Simulation summary

crystal & case & theory & remark & result \\
\hline
In-Zn-O in the amorphous phase (In:Zn at. ratio 5:1) & pristine & LAK ΔSCF on r2SCAN geometries & such values missed their lab check; a learned potential made the glass & shift in mean E_B(O 1s) − E_B(Zn 2p) with respect to crystalline ZnO, largest of 7 quenched samples -0.35 eV; 1 × standard deviation of the change in the average binding-energy difference, O 1s minus Zn 2p, over 7 melt-quenched models 0.08 eV \\
Ga-Zn-O in the amorphous phase (Ga:Zn at. ratio 5:1) & pristine & r2SCAN ΔSCF & such values missed their lab check; a learned potential made the glass & shift in mean E_B(O 1s) − E_B(Zn 2p) with respect to crystalline ZnO, largest of 8 quenched samples 0.13 eV; 1 × standard deviation of the change in the average binding-energy difference, O 1s minus Zn 2p, over 8 melt-quenched models 0.09 eV \\